Q: What does DFT (PBEsol) give for Zr3NbRu in R3m?
A: The E_f is -0.22 eV atom⁻¹.

Q: What does HSE06 hybrid DFT give for a gold-for-copper substitution (site 2 of 3) in CoCu5Y6 in No. 12 (1/10 substitution)?
A: The near-Fermi-level density of states (DOS, window half-width ≈ 0.4 eV) is 0.553 states/eV per atom.

Q: What does AM05 give for a platinum-for-iridium substitution in CoIrSi2Sr2 in No. 115 (1/4 substitution) (remark: doubtful: it includes the strain energy of another functional's geometry)?
A: The substitution energy is -0.12 eV.

Task: estimate the DFT (PBEsol) result for Al2As2InP in No. 156.
Answer: lattice parameter a 4.044 Å and c lattice constant 20.03 Å

Q: What does DFT (PBEsol) give for a (010) film of IrNiO4 (about 12 Å thick ({110} on the underlying tetragonal axes), with S for the outermost O)?
A: The net magnetic moment μ is 0.10 Bohr magnetons per atom.

Task: estimate the TASK result for K2PdS2 in No. 36.
Answer: computed lowest direct bandgap 2.116 eV

Task: estimate the r2SCAN meta-GGA result for the (110) face of Cu4NiPt5 in No. 123 (3.8 Å thick).
Answer: near-Fermi-level density of states (DOS, window half-width ≈ 0.2 eV) 0.957 states/eV per atom, spin polarisation in the vicinity of the Fermi level -37.05 % and maximum site-projected spin moment 1.229 μB

Q: What does OFR2 give for a niobium-for-gold substitution in A15 AuTi3 (1/8 substitution) (remark: doubtful: it includes the strain energy of another functional's geometry)?
A: The substitution energy is 2.20 eV.

Q: What does r2SCAN meta-GGA give for GeZr2 in No. 189?
A: The volume per atom is 20.3 Å³ per atom.

Task: estimate the SG4 result for the (10-10) surface of Y3PtGa3Sn2 in P-62m (12.5 Å film) (remark: doubtful: it includes the strain energy of another functional's geometry).
Answer: surface formation energy 0.92 J/m2

Q: What does r2SCAN meta-GGA give for CaPd4Sn2 in No. 140?
A: The E_f is -0.68 eV atom⁻¹.

Q: What does r2SCAN meta-GGA give for the (101) face of AgLa2Ni2 in No. 127 (11.8 Å thick)?
A: The surface formation energy is 1.10 J/m2.

Q: What does r2SCAN meta-GGA give for La2Rh3PtP4 in C222?
A: The near-Fermi-level density of states (DOS, window half-width ≈ 0.4 eV) is 0.482 states/eV per atom.

Task: estimate the TASK result for a sheet of Br6Mn2Pb in No. 12 (1-layer) (remark: doubtful).
Answer: directionally averaged hole effective mass (harmonic mean) 0.996 mₑ

Q: What does r2SCAN meta-GGA give for the (010) surface of Sn5Se6 in C2/m (6.1 Å film)?
A: The electron work function is 4.64 eV.

Task: estimate the r2SCAN+D3(BJ)-ATM result for Br4CaK2 in No. 12.
Answer: E_f -2.30 eV atom⁻¹

Q: What does rVV10 give for As4Te3 in No. 166 (remark: doubtful)?
A: The near-Fermi-level density of states (DOS, window half-width ≈ 0.4 eV) is 0.217 states/eV per atom.

Task: estimate the r2SCAN meta-GGA result for an antimony-for-selenium substitution (site 2 of 2) in ordered ZnSe0.5Te0.5 in No. 25 (1/6 substitution).
Answer: lattice parameter a 4.214 Å, unit-cell parameter b 12.30 Å, c lattice constant 6.019 Å, average distance from the dopant site to its 4 nearest neighbors 2.590 Å and relative change in volume per atom 1.736 %

Q: What does DFT-LDA give for the (110) face of GaInLaY in No. 99 (10.4 Å thick) (remark: doubtful: it includes the strain energy of another functional's geometry)?
A: The surface formation energy is 1.09 J/m2.

Q: What does WC give for Ru substituting for Ti in TiS2 in I41/amd (1 in 8) (remark: doubtful: the moment doesn't fit the electron count, so bands are partly filled on this k-mesh)?
A: The total magnetization of the cell is 1.075 μB and the maximum site-projected spin moment is 0.566 μB.

Task: estimate the r2SCAN+D3(BJ)-ATM result for a sheet of HfSe3.
Answer: electron affinity 4.78 eV

Q: What does DFT-LDA give for a neutral vacant tin site (site 5 of 5) in ordered Sn0.3125Ge0.5625Si0.125 in No. 8 (pure-element reservoirs, 48-atom supercell) (remark: doubtful)?
A: The formation enthalpy is 2.19 eV.

Task: estimate the HSE06 hybrid DFT result for Ag3CuS8Sb4 in No. 6.
Answer: volume per atom 23.1 Å³ per atom

Task: estimate the DFT (PBEsol) result for Ag2MnF6 in C2/m.
Answer: computed largest energy gap near the Fermi level 1.469 eV and computed HOMO-LUMO gap 1.469 eV